Computed values

La$_2$Au$_3$InAl$_4$ (No. 115) by r2SCAN meta-GGA → distance between the nearest gold and aluminum atoms 2.50 Å, distance between the nearest indium and aluminum atoms 2.72 Å, distance between the nearest lanthanum and aluminum atoms 3.36 Å
C$_6$H$_{14}$N$_8$O$_4$S$_2$ (No. 15) by r2SCAN+rVV10 → CBM effective mass 6.10 m_0
BaThP2O8 (C2/c) by r2SCAN meta-GGA → principal component of the electric field gradient at the barium site -7.51 ×10²¹ V/m², asymmetry parameter of the electric field gradient at Ba 0.36, magnitude of e²qQ/h at the Ba site 42.8 MHz, Ba NQR frequency ν$_{NQR}$ (highest line) 21.9 MHz, principal component of the electric field gradient at the thorium site 30.2 ×10²¹ V/m², asymmetry parameter of the electric field gradient at Th 0.29
TiTaMo (No. 156) by r2SCAN meta-GGA → real part ε$_1$ of the complex permittivity for 633 nm light -3.2, imaginary permittivity ε″ at 633 nm 22
AgCrSnS$_3$ (No. 63) by r2SCAN shifted to the HSE06 gap → long-wavelength index of refraction 3.20, ε$_{inf}$ 10.2, index of refraction at 589 nm 3.29, double refraction at long wavelengths 0.207, optical birefringence at 589 nm 0.784, direct absorption onset at α = 1 μm⁻¹ 1.38 eV
PuS$_2$I$_2$ (No. 12) by r2SCAN+rVV10 → effective electron mass in the a direction 19 m_0
C$_{18}$H$_{42}$O$_2$OsP$_2$ (No. 2) by r2SCAN+rVV10 → band gap pressure coefficient -15.6 meV/GPa, theoretical bandgap volume deformation potential α$_V$ 0.18 eV, theoretical dE_g^dir/d ln V 0.17 eV, B 11.5 GPa
SrO (Pm-3m) by r2SCAN meta-GGA → E(VB) − E(VB−1) 0.00 eV
C$_{19}$H$_{17}$NO$_3$ (No. 2) by r2SCAN+rVV10 → E$_{hull}$ 164 meV atom⁻¹, cohesive energy E$_c$ 5.17 eV atom⁻¹, D$_{calc}$ 1.40 g/cc
NaTl$_2$GaBr$_4$ (No. 10) by r2SCAN+rVV10 → m*$_{DOS}$ (electrons) 0.38 m_0, conduction-band effective DOS at 300 K 5.8e+18 cm⁻³, spacing of the two lowest CBs 0.06 eV, effective mass of a hole (m*$_h$) 0.37 m_0, hole DOS effective mass 0.37 m_0, VB effective density of states at 300 K 5.6e+18 cm⁻³
TaNb$_2$Al$_2$ (No. 127) by r2SCAN meta-GGA → Fermi-level DOS projected onto Ta 5d orbitals (per eV per Ta atom) 0.41, Fermi-level DOS projected onto Nb 4d orbitals (per eV per Nb atom) 0.51, Fermi-level DOS projected onto Al 3p orbitals (per eV per Al atom) 0.062
EuCu9Sn4 (I4/mcm) by r2SCAN meta-GGA → magnetic polarization J 0.36 T, spin polarization at the Fermi level 17 %